[r²SCAN] rubidium strontium fluoride (P4/mbm): distance to the next valence band = 0.00 eV
[r²SCAN] Ca5As3F (I4/mcm): distance to the next valence band = 0.00 eV
[r²SCAN] PbCd2UO6 (R-3): distance to the next valence band = 0.68 eV
[r²SCAN] Fr3La(AsO4)2 (P-3m1): distance to the next valence band = 0.00 eV
[r²SCAN+rVV10] LiHgSCl (R3m): distance to the next valence band = 0.00 eV
[r²SCAN+rVV10] Cs3Pr2TmS6 (C2/m): distance to the next valence band = 0.00 eV
[r²SCAN+rVV10] NaCdAuTe2 (Pccm): distance to the next valence band = 0.00 eV
[r²SCAN+rVV10] Rb2LiSrCl5 (Cmc21): distance to the next valence band = 0.00 eV
[r²SCAN] NaLiY2S4 (Imma): distance to the next valence band = 0.00 eV
[r²SCAN+rVV10] Sn3I4Br2 (P-3m1): distance to the next valence band = 0.38 eV
[r²SCAN+rVV10] Rb2CuBr3 (Pnma): distance to the next valence band = 0.00 eV
[r²SCAN+rVV10] C11H10ClNO3 (P21): distance to the next valence band = 0.00 eV